Simulation summary

[r2SCAN meta-GGA] tetragonal ScFeNiSi₂ (#119): absorption of a small sphere in water (400 to 700 nm) = 18 μm²/μm³, absorption of a small sphere in water (700 to 1350 nm) = 6.9 μm²/μm³
[r2SCAN meta-GGA] orthorhombic Hf₅Zr₃ (#25): interband ε2 (3 eV) = 19, interband ε2 (5 eV) = 7.1
[r2SCAN with spin–orbit coupling] defect chalcopyrite cadmium aluminum sulfide (#82): valence spin splitting = 4 meV, conduction spin splitting = 0.00 meV
[HSE06 hybrid DFT] monoclinic MgCo₂(PO₄)₂ (#14): sizes of the largest moments within atomic spheres (Co) = 2.57 μB